First-principles data

transition-state theory on r2SCAN+rVV10 run on bare Mo(110) slab, tetrakis(dimethylamido)hafnium adsorbed on a full inhibitor layer of butylphosphonic acid (bound by BuPO3H2 → PC4H10O3* + ½ H2; 5.9 per nm²), less one molecule per cell,, supercell area 1.54 nm², p_gas = 10 Pa (remark: not checked against measurements; the reference layer relaxed to a lower form; with estimated vibrations) finished: log₁₀ of the equilibrium fractional surface coverage of the undissociated molecule at 250 °C, reactions excluded = -10.0